DFT results

HSE06 run on NbW3Se5Te3 [P3m1], +1.5% uniaxial strain along [0001] finished: theoretical electronic band gap = 0.00 eV
r2SCAN+D3(BJ) run on AgH4WNTe4 [I-4] finished: atomic volume = 21.6 Å³/atom
SCAN+rVV10 run on Sc6PtTe2 [P-62m] finished: theoretical electronic band gap = 0.00 eV
r2SCAN run on CaCoIn2 [Cmcm] finished: theoretical electronic band gap = 0.00 eV
PET-OMat-S+D3(BJ) (machine-learned potential) run on S [P3_221], +1.5% axial strain along [0001] at fixed cross-section (remark: doubtful: it relaxed to a cell whose proportions differ from the given one's by over 8%) finished: strain energy Es = 2.023 meV per atom, σ (uniaxial, tension positive) = 1.844 GPa
PET-OMat-S (machine-learned potential) run on Ir3Ni2Cu [P4mm] finished: modulus of rigidity (Hill average) = 109.6 GPa, Young's modulus E in the Hill approximation = 284.0 GPa, second-order elastic constant C11 = 410.6 GPa, second-order elastic constant C12 = 153.7 GPa, second-order elastic constant C13 = 185.6 GPa, second-order elastic constant C33 = 255.2 GPa
r2SCAN run on Hf6CoGa2 [P-62m], pressure: 12 GPa finished: unit-cell parameter a = 7.518 Å, cell length c = 3.218 Å, crystal density = 13.38 g cm⁻³, avg. NN distance rNN = 2.662 Å, smallest first-neighbour distance of cobalt = 2.488 Å, maximum distance from Co to its first-shell neighbors = 2.488 Å
HSEsol run on Ti3Co2Cu [P4/mmm], +2.25% [001]/[100] shear strain finished: density of states within about 0.2 eV of the Fermi energy = 0.841 states/eV per atom, strain energy Es = 1.091 meV per atom, shearing stress (τ) = 1.193 GPa
PBEsol run on Hf8NiAu3 [P4/mmm] finished: theoretical electronic band gap = 0.00 eV
HSE06+D3 run on SnHfBr6 [C2/m] finished: theoretical minimum direct band gap = 3.109 eV, modulus of rigidity (Hill average) = 8.02 GPa, Young's modulus E in the Hill approximation = 20.26 GPa, VRH Poisson's ratio = 0.263
r2SCAN run on VFeCoNi [Pmmm], on the lattice of VRuCoNi (remark: doubtful) finished: total magnetic moment per atom = 0.46 μB per atom
TM run on Pb3Ge2Sn [I-4m2] finished: theoretical electronic band gap = 0.00 eV
rVV10 run on C5FeO5 [C2/c], ε_biax = -2% in the (001) plane finished: strain energy Es = 0.755 meV per atom, ⟨σ∥⟩ (tension positive) = -0.427 GPa
r2SCAN run on HfGeN2O [Cc], ε_biax = -0.5% in the (001) plane finished: electron band mass = 0.60 m0
optB86b-vdW run on LiNbIrAl [F-43m] finished: longitudinal sound velocity vl (polycrystalline) = 5.745 km s⁻¹, transverse sound velocity vt of the polycrystalline aggregate = 3.211 km s⁻¹, θD from the mean sound velocity = 435.8 K
DD-RSH-CAM run on Pb2ZnGe2O7 [P-42_1m], pressure: 9 GPa finished: theoretical minimum direct band gap = 4.211 eV, 50th-percentile optical transition energy = 10.09 eV